Q: What does r²SCAN on r²SCAN+rVV10 geometries give for a C atom (bonded to 3 H and Si; one of 3 alike) of intact adsorbed SiMe3Cl on pristine TiN(100) (adsorbed at a surface density of 0.86 × 10¹⁴ per cm²) (remark: at best metastable, as a reacted form is lower)?
A: The Bader charge of C (ground state) is -0.73 e and the range of the initial-state C 1s shifts over the like atoms (highest less lowest) is 0.07 eV.